When the (001) surface plane of Ni4ZnO5 in Immm, #71 (slab thickness = 14.6 Å) is calculated with PBEsol (remark: not the ground state; doubtful: the cells may be in different spin or electronic states, so their differences needn't come from the stated change), the surface energy per unit area is 1.2 J/m².

When the (311) surface plane of γ′-Pt3Al (slab thickness = 5.8 Å) is calculated with HISS (remark: doubtful: it includes the strain energy of another functional's geometry), the surface energy per unit area is 2.2 J/m².

When neutral Te on the Au site in AuInTe2 in Pbcn, #60 (periodic cell with 32 atoms) is calculated with r2SCAN+D3(BJ), the mean outward NN displacement Δr around the defect is 0.252 Å and the maximum host-atom displacement Δr_max is 0.447 Å.

We ran LDA on the (100) surface plane of Ti5AlPb2 in I4/mcm, #140 (slab thickness = 10.6 Å) and found that its density of states N(E) averaged over approximately EF ± 0.2 eV is 1.401 states/eV per atom.

When Cu incorporated on the vanadium sublattice in A15 V3Ge in Pm-3n, #223 (1/24 substitution) is calculated with PBEsol, the substitution energy is 0.5 eV.

When Pd incorporated on the Au sublattice in Hf4Pt3Au in Pm, #6 (1/4 substitution) is calculated with r²SCAN, the a is 5.449 Å, the cell length b is 4.369 Å, the c is 6.340 Å, the ⟨dNN⟩ (dopant site, 11-fold coordination) is 2.913 Å and the ΔV_atom/V_atom is -0.445 %.

When the (110) surface plane of Ir5Rh in Amm2, #38 (slab thickness = 5.8 Å) is calculated with HSE06, the density of states N(E) averaged over approximately EF ± 0.2 eV is 0.654 states/eV per atom.

When a sheet of WSe2 is calculated with MS2, the electron affinity χ is 3.7 eV.

We ran rev-vdW-DF2 on a (101)-oriented film of LaSc5Zn4 (roughly 10 angstroms thick, using the ordered phase's crystallographic axes, outermost scandium atoms replaced by hafnium) and found that its density of states N(E) averaged over approximately EF ± 0.2 eV is 1.266 states/eV per atom.

We ran r2SCAN+rVV10 on Fe incorporated on the Cu sublattice in chalcopyrite copper indium selenide in I-42d, #122 (with 12.5% iron) and found that its total spin magnetic moment of the cell is 3.074 Bohr magnetons and its largest atomic spin magnetic moment is 2.905 Bohr magnetons.

We ran PBEsol on Al incorporated on the Fe sublattice in FeIrCo4 in Pmmm, #47 (1/6 substitution) (remark: not the ground state) and found that its density of states N(E) averaged over approximately EF ± 0.4 eV is 1.410 states/eV per atom, its electron spin polarization in an energy window around EF is -19.03 %, its total spin magnetic moment of the cell is 43.46 Bohr magnetons and its largest atomic spin magnetic moment is 2.520 Bohr magnetons.

We ran PBEsol on a neutral P self-interstitial in Y4ScP5 in I4/m, #87 (30-atom supercell, referenced to the pure elements) and found that its formation energy E_f is 2.1 eV.

When Sc2Au3In in P-3m1, #164 is calculated with r²SCAN, the theoretical E_gap is 0.0 eV.

We ran PBEsol on the (100) surface plane of Ba2Au2Sn in Immm, #71 (slab thickness = 4.8 Å) and found that its electron affinity χ is 2.7 eV.

We ran PET-OMAD-S (machine-learned potential) on Ta incorporated on the Zr sublattice in Zr2WGe2 in P4/mbm, #127 (1/12 substitution) and found that its substitution energy is 1.2 eV.

We ran PBEsol on a (110) film of Mg8La (about 14 Å thick ({100} on the underlying cubic axes), with Cd for the outermost Mg) and found that its average nearest-neighbor distance is 3.100 Å, its distance between the outermost atomic planes is 11.29 Å and its separation between a replacement atom and the closest atom in the rest of the thin film is 3.063 Å.